Simulation summary

## spinel CdCr2Se4 (Fd-3m, cubic)
DFT (LDA) results
aggregate shear modulus: 26.9 GPa
polycrystalline elastic modulus E: 72.7 GPa
polycrystalline Poisson's ratio ν: 0.354
C11: 108 GPa
C12: 70.8 GPa
C13: 70.8 GPa